* monoclinic HfO2 [P21/c], Fe on Hf's site, charge -2, spin 2, about C1 symmetry, nucleus: O with 3 Hf at 2.08 to 2.19 Å and 1 Fe at 2.31 Å, 2.31 Å from the atom with the most spin: r2SCAN on HSE06 geometries quadrupole coupling eQVzz/h of ¹⁷O 0.47 MHz, net spin on the atom (in its Voronoi cell) 0.032 electrons
* low quartz (silica), Nb-on-Si substitution (NbSi), charge 0, spin 1/2, about C2 symmetry, nucleus: O with 1 Si at 1.61 Å and 1 Nb at 1.90 Å, 1.9 Å from the atom with the most spin, mean of 2 alike: r2SCAN on HSE06 geometries quadrupole coupling eQVzz/h of ¹⁷O -2.68 MHz, net spin on the atom (in its Voronoi cell) 0.049 electrons
* sapphire (aluminum oxide), C–H defect pair (C_O–Hᵢ), charge 0, spin 1/2, about C1 symmetry, nucleus: O with 4 Al at 1.86 to 1.99 Å, 2.81 Å from the atom with the most spin: r2SCAN on HSE06 geometries quadrupole coupling eQVzz/h of ¹⁷O 2.26 MHz, net spin on the atom (in its Voronoi cell) 0.036 electrons